{"formula": "trigonal NbTiSr₂Se₆", "sg": "P3̄m1", "case": "on the lattice of Ba2TiNbSe6", "xc": "PBE", "Fermi-level density of states [states/eV per atom]": 0.145}
{"formula": "cubic Laves phase LaAl2", "sg": "Fd-3m", "xc": "vdW-DF-cx", "bulk modulus B [GPa]": 71, "experiment": "bulk modulus 69 GPa"}